Computed values

At the G0W0@ωB97X-D3(BJ)//ωB97X-D3(BJ) level, gaseous AlCl(NMe2)2 (name: chlorobis(dimethylamido)aluminium) (remark: not checked against measurements) shows a binding energy of occupied level 14 (counted from the highest, with levels of like energy grouped) of 20.3 eV, a binding energy of occupied level 15 (counted from the highest, with levels of like energy grouped) of 22.9 eV, a binding energy of occupied level 16 (counted from the highest, with levels of like energy grouped) of 24.5 eV and a binding energy of occupied level 17 (counted from the highest, with levels of like energy grouped) of 27.5 eV.
At the G0W0@ωB97X-D3(BJ)//ωB97X-D3(BJ) level, gaseous InMe2(OSiH3) (name: dimethyl(siloxo)indium) (remark: not checked against measurements) shows a binding energy of occupied level 14 (counted from the highest, with levels of like energy grouped) of 28.8 eV.
At the G0W0@ωB97X-D3(BJ)//ωB97X-D3(BJ) level, gaseous PH2(OSiMe3) (name: (trimethylsiloxy)phosphine) (remark: not checked against measurements) shows a binding energy of occupied level 14 (counted from the highest, with levels of like energy grouped) of 20.4 eV, a binding energy of occupied level 15 (counted from the highest, with levels of like energy grouped) of 22.3 eV, a binding energy of occupied level 16 (counted from the highest, with levels of like energy grouped) of 23.2 eV and a binding energy of occupied level 17 (counted from the highest, with levels of like energy grouped) of 30.9 eV.
At the G0W0@ωB97X-D3(BJ)//ωB97X-D3(BJ) level, gaseous In(NEtMe)3 (name: tris(ethylmethylamido)indium) (remark: not checked against measurements) shows a binding energy of occupied level 14 (counted from the highest, with levels of like energy grouped) of 14.8 eV, a binding energy of occupied level 15 (counted from the highest, with levels of like energy grouped) of 15.3 eV, a binding energy of occupied level 16 (counted from the highest, with levels of like energy grouped) of 15.7 eV, a binding energy of occupied level 17 (counted from the highest, with levels of like energy grouped) of 16.1 eV, a binding energy of occupied level 18 (counted from the highest, with levels of like energy grouped) of 18.8 eV and a binding energy of occupied level 19 (counted from the highest, with levels of like energy grouped) of 19.2 eV.